Computed values

Q: What does r2SCAN+rVV10 give for Sb(N₃)₃ (P-1)?
A: The effective mass of electrons at an angle of 5° to the crystallographic c axis is 0.63 m_0, the m_e* at 8° from the (100) plane normal is 2.9 m_0 and the conduction-band effective mass 2° off the ac-plane normal is 16 m_0.

Q: What does r2SCAN meta-GGA give for Ca₂Cu(PO₄)₂ (P-1)?
A: The effective electron mass at 2° to the a direction is 7.0 m_0 and the conduction-band effective mass 16° off the ac-plane normal is 38 m_0.